gaseous Ca(allyl)2⁺, doublet, cation of: bis(allyl)calcium by ωB97X-D3(BJ) -> q_Hirshfeld(Ca) 0.83 e, least positive Hirshfeld charge on one allyl ligand -0.18 e, most positive Hirshfeld charge on one allyl ligand 0.35 e, Hirshfeld spin on Ca 0.07, lowest Hirshfeld spin population on one allyl ligand 0.00, highest Hirshfeld spin population on one allyl ligand 0.92
gaseous CaI2, name: calcium diiodide by ωB97X-D3(BJ) -> q_Hirshfeld(Ca) 0.75 e, Hirshfeld (stockholder) charge of each I atom -0.37 e